Ti2Co3Ni (space group R-3m) | r²SCAN | interband ε_2 at 3 eV 24 | interband ε_2 at 5 eV 8.5
HfCuP2 (space group P4/nmm) | r²SCAN | interband ε_2 at 0.5 eV 19 | interband ε_2 at 0.75 eV 14 | interband ε_2 at 1 eV 16 | interband ε_2 at 1.25 eV 17 | interband ε_2 at 1.5 eV 21 | interband ε_2 at 2 eV 20
CoPdAs4 (space group P2/m) | r²SCAN | interband ε_2 at 3 eV 22 | interband ε_2 at 5 eV 9.8
ZrRh4Zn3 (space group P4/mmm) | r²SCAN | interband ε_2 at 0.5 eV 31 | interband ε_2 at 0.75 eV 32 | interband ε_2 at 1 eV 25 | interband ε_2 at 1.25 eV 22 | interband ε_2 at 1.5 eV 21 | interband ε_2 at 2 eV 21
Nb3WIr4 (space group Pmmm) | r²SCAN | interband ε_2 at 3 eV 27 | interband ε_2 at 5 eV 14
Sr4Nb3MoO12 (space group Im-3m) | r2SCAN+U | interband ε_2 at 0.5 eV 1.5 | interband ε_2 at 0.75 eV 13 | interband ε_2 at 1 eV 5.6 | interband ε_2 at 1.25 eV 2.0 | interband ε_2 at 1.5 eV 0.94 | interband ε_2 at 2 eV 0.17
Ti3V2Zn (space group P4/mmm) | r²SCAN | interband ε_2 at 0.5 eV 58 | interband ε_2 at 0.75 eV 49 | interband ε_2 at 1 eV 28 | interband ε_2 at 1.25 eV 21 | interband ε_2 at 1.5 eV 24 | interband ε_2 at 2 eV 19
Zr4Ag3Au (space group P4mm) | r²SCAN | interband ε_2 at 0.5 eV 9.0 | interband ε_2 at 0.75 eV 8.7 | interband ε_2 at 1 eV 21 | interband ε_2 at 1.25 eV 27 | interband ε_2 at 1.5 eV 27 | interband ε_2 at 2 eV 26